First-principles data

compound & symmetry & system & method & remark & stable dopant charge state q (the only one) [e] \\
\hline
zinc-blende InSb & F-43m & vanadium (V, which isn't a vacancy) on In's site & HSE06 hybrid DFT & this method missed its lab check & 0.00 \\